Calculated properties

formula	system	functional	remark	log10[uptake rate on Ru(0001) / uptake rate on HfO$_{2}$] at 150 °C	log10[uptake rate on Ru(0001) / uptake rate on HfO$_{2}$] at 250 °C	log10[uptake rate on Ru(0001) / uptake rate on HfO$_{2}$] at 350 °C
bare Ru(0001) as against amorphous HfO$_{2}$ with 6.7 × 10¹⁴ OH/cm²	initial uptake of (cyclopentadienyl)tris(dimethylamido)hafnium after the inhibitor benzaldehyde (100 Pa; a layer with a one-molecule gap in each cell wherever it stays), 10 Pa precursor partial pressure	transition-state theory on optB88-vdW//r2SCAN+rVV10 (no better than guessing on published processes)	r2SCAN+rVV10 missed its lab check on sticking probabilities; first steps on ideal surfaces, not a film's selectivity; one patch of a glass that a learned potential made; this approach missed its lab check on selectivity; uptake on Ru(0001) may be too high	-4.3	-5.6	-6.4